Computed values

Calculations on an O vacancy with 2 H added, near the interface between amorphous SiO2 and the amorphous InGaZnO4 beneath it (model 2) (3.2 Å into the amorphous InGaZnO4 from interface 1) with TASK (remark: one site in one model; one charge is only metastable; the glass itself may hold the carrier; the passivant doesn't stay bonded at the defect; the defect moves or rebonds away from this site; includes a wider rearrangement of the stack; an unsure charge correction; its depth differs with its charge; the same calculation in HSE06 missed its lab check) yield a thermodynamic transition level ε(+4/+3) relative to the valence band maximum of amorphous InGaZnO4 of 3.37 eV. With r²SCAN, we obtain for V_O–N complex near the a-Al2O3/a-InGaZnO4 interface (1.2 Å into the amorphous Al2O3 from interface 1) (remark: one site in one model; one charge is only metastable; the glass itself may hold the carrier; includes a wider rearrangement of the stack; an unsure charge correction; the same calculation in HSE06 missed its lab check) a thermodynamic transition level ε(+4/+3) relative to the valence band maximum of amorphous InGaZnO4 of 0.26 eV and a thermodynamic transition level ε(+4/+2) relative to the valence band maximum of amorphous InGaZnO4 of 0.30 eV.